Sr16Ni15OsO48 [Cm] was studied in r²SCAN+U, where its magnetic moment equals 0.0 μB/atom. Within the study of doping limits (r²SCAN+rVV10, against HSE06's band edges), tetragonal Ga₂AlAs₃ [#119] is found to have a n-type doping limit below the conduction-band bottom of -0.09 eV, a p-type doping limit above the valence-band top of -0.57 eV and a higher doping limit of -0.09 eV. monoclinic BiSbO₄ (bismuth antimonate) [#14] was studied in r2SCAN, where its formation energy equals -1.5 eV/atom. monoclinic Y₂GaSi [#11] was studied in r²SCAN+rVV10 (remark: 60% if the elements aren't told apart), where its share of the equilibrium shape on its main form of face equals 31 %. The (100) surface of tetragonal DyAgSe₂ [#109] was studied in r2SCAN, where its surface energy equals 0.5 J/m2. Within r²SCAN+rVV10, orthorhombic Hf₄RhCu [#65] is found to have a density of 13.28 g/cm³, an energy above competing phases of 4 meV/atom, a cohesive energy of 6.51 eV/atom and a states at Fermi level of 0.49 per eV per atom. monoclinic Sr₃W₂O₉ [#15] was studied in HSE06, where its theoretical band gap equals 4.3 eV. Within r2SCAN, triclinic Fe₃Ga₄Si [#2] is found to have a volume of 14 Å³/atom. The (20-1) surface of alacranite (As8S9) [P2/c] was studied in r²SCAN+rVV10, where its surface energy equals 0.2 J/m2. Within r2SCAN, Mg3SeS2 [P-3m1] is found to have a density of 3.24 g/cm³, an energy above competing phases of 16 meV/atom and a cohesive energy of 3.85 eV/atom. Within r²SCAN, harmonic, tetragonal Ag₃SbO₄ [#91] is found to have a lowest optical phonon at Γ (negative if imaginary) by r2SCAN of -23 cm⁻¹, a highest phonon at Γ without the LO shift by r2SCAN of 632 cm⁻¹, a lowest phonon among the waves that double the cell (negative if imaginary) by r2SCAN of -18 cm⁻¹, a most imaginary phonon (negative, or 0 if there is none) by r2SCAN of -23 cm⁻¹ and a top of the phonon spectrum by r2SCAN of 635 cm⁻¹. orthorhombic Sc₂NiSi [#38] was studied in r2SCAN, where its theoretical band gap equals 0.0 eV. orthorhombic Nd₂Ni₅Rh₅ [#47] was studied in r2SCAN, where its shear modulus equals 79 GPa and its Young's modulus equals 205 GPa. TiNb5C5 [Cm] was studied in r2SCAN, where its mean surface energy of the equilibrium shape equals 2.02 J/m², its share of the equilibrium shape on its main form of face equals 65.8 %, its flatness of the equilibrium shape equals 1, its elongation of the equilibrium shape equals 1.03, its sphericity of the equilibrium shape equals 0.81 and its formation energy of a 5 nm particle equals -0.547 eV per atom. The (010) surface of CsErZnSe3 [Cmcm] was studied in r2SCAN (remark: 4f levels left out), where its ionization potential equals 2.9 eV. The (100) surface of monoclinic Sc₃AsTe [#11] was studied in r²SCAN+rVV10, where its surface energy equals 1.1 J/m2.